DFT results

r2SCAN+rVV10 gives the reaction O-Hf(C5H5)(NMe2)2* + NH2 → O-Hf(C5H5)(NMe2)(NMeCH2)* + NH3 (hydrogen abstraction by a radical; following O-H* + HfCp(NMe2)3 → O-Hf(C5H5)(NMe2)2* + HNMe2; the grafted Hf is bonded to one O of the surface) on α-cristobalite SiO2(101) surface with a single-silanol density of 4.9 nm⁻² (surface supercell of 1.63 nm²) (remark: not checked against measurements) an adsorption energy before reaction (negative if bound) of -0.20 eV, a reaction energy (from the separated reactants to the separated products) of -0.78 eV, a reaction energy (from the separated reactants to the separated products, at the best site found) of -0.83 eV, a reaction energy (from the separated reactants to the adsorbed products, before desorption) of -1.05 eV and a desorption energy of the gaseous product of 0.27 eV. HSE06-D3(BJ)//r2SCAN+rVV10 with a ωB97M-V cluster correction predicts that the etch step (*Si)2(*SiF)CF + HF(g) → (*Si)(*SiF)CHF + *SiF (HF breaking the C-Si back bond; C in place of the reacting Si atom) on Si(100)-(2×1), with one F on each dimer atom (1.18 nm² cell) (remark: not checked against measurements) has an adsorption energy before reaction (negative if bound) of -0.35 eV and a reaction energy (from the separated reactants to the product) of -0.92 eV. r2SCAN+rVV10 gives the reaction GeCl2(g) → GeCl2* (addition to dangling bonds; the Ge atom bridges the two sites) at two bonded surface atoms (bare Ge and bare Ge) on otherwise hydrogen-covered silicon (110) surface (surface supercell of 1.25 nm²) (remark: not checked against measurements; one of the step's bonds has already formed) an adsorption energy before reaction (negative if bound) of -0.91 eV. RPBE//r2SCAN+rVV10 predicts that the reaction O-H* + WCl5 → O-WCl4* + HCl (first ligand exchange) on hydroxylated α-Al2O3(0001), with 15.3 bridging OH per nm² (1.37 nm² cell) (remark: not checked against measurements) has an adsorption energy before reaction (negative if bound) of -0.15 eV and a reaction energy (from the separated reactants to the separated products) of -0.38 eV. RPBE//r2SCAN+rVV10 gives the reaction AsH2C(CH3)3(g) → AsHC(CH3)3* + H* (dissociative adsorption) at the two atoms of one dimer (bare Ge and bare Ge) on otherwise H-covered Ge(001) with a (2×1) reconstruction (surface supercell of 2.56 nm²) (remark: not checked against measurements) an adsorption energy before reaction (negative if bound) of -0.20 eV and a reaction energy (from the separated reactants to the product) of -0.84 eV. r2SCAN+rVV10 gives the etch step SF6(g) → 3 F (each on 2 Ag) + SF3 (near the surface, with no covalent bond to it), where the SF3 is held as a cation (SF6 breaking its S-F bond) on bare Ag(111) (1.15 nm² cell) (remark: not checked against measurements) an adsorption energy before reaction (negative if bound) of -0.27 eV and a reaction energy (from the separated reactants to the product) of -1.74 eV.